Task: estimate the PET-MAD result for TcAlSi in P4/nmm (temperature: 1200).
Answer: mean linear thermal expansion coefficient from 300 to 1200 K by molecular dynamics with a universal interatomic potential 9.7 10⁻⁶/K and largest minus smallest linear CTE along the crystallographic axes (300 to 1200 K, molecular dynamics with a foundation potential) 0.3 10⁻⁶/K

Task: estimate the PET-MAD result for Ti2Al2RbCsO8 in No. 81 (temperature: 1200).
Answer: mean linear thermal expansion coefficient from 300 to 1200 K by molecular dynamics with a universal interatomic potential 2.9 10⁻⁶/K and largest minus smallest linear CTE along the crystallographic axes (300 to 1200 K, molecular dynamics with a foundation potential) 0.2 10⁻⁶/K

Task: estimate the PET-MAD result for TiAlCsO4 in No. 216 (temperature: 1200).
Answer: mean linear thermal expansion coefficient from 300 to 1200 K by molecular dynamics with a universal interatomic potential 1.2 10⁻⁶/K and largest minus smallest linear CTE along the crystallographic axes (300 to 1200 K, molecular dynamics with a foundation potential) 0.0 10⁻⁶/K

Task: estimate the PET-MAD, by classical dynamics result for InPt2ScLu in No. 136 (temperature: 1200).
Answer: mean linear thermal expansion coefficient from 300 to 1200 K by molecular dynamics with a universal interatomic potential 13.8 10⁻⁶/K

Q: What does PET-MAD give for B-Ta2O5 (temperature: 1200)?
A: The mean linear thermal expansion coefficient from 300 to 1200 K by molecular dynamics with a universal interatomic potential is 5.7 10⁻⁶/K and the largest minus smallest linear CTE along the crystallographic axes (300 to 1200 K, molecular dynamics with a foundation potential) is 3.3 10⁻⁶/K.

Q: What does PET-MAD give for WTaRbO6 in No. 46 (temperature: 1200)?
A: The mean linear thermal expansion coefficient from 300 to 1200 K by molecular dynamics with a universal interatomic potential is 4.5 10⁻⁶/K.

Q: What does PET-MAD give for GeSi2O6 in Cm (temperature: 1200)?
A: The mean linear thermal expansion coefficient from 300 to 1200 K by molecular dynamics with a universal interatomic potential is -2.3 10⁻⁶/K.

Q: What does PET-MAD give for TiSi5O12 in No. 1 (temperature: 1200)?
A: The mean linear thermal expansion coefficient from 300 to 1200 K by molecular dynamics with a universal interatomic potential is 4.8 10⁻⁶/K.